Calculated properties

Within PBEsol, NiAuSn2 (space group P21/m) is found to have a volume of 18.7 A^3/atom.

Cs2SiS3 (space group C2/m) (under uniaxial strain of +1% in the [100] direction) was studied in PET-OMat-S (machine-learned potential), where its volume equals 35.3 A^3/atom.